First-principles data

ordered In0.375Ga0.625Sb (space group P3m1) | r2SCAN | ΔHf: -0.20 eV/atom
Zr4CN (space group Cmmm) | HSEsol | volume per atom: 16.2 Å³/atom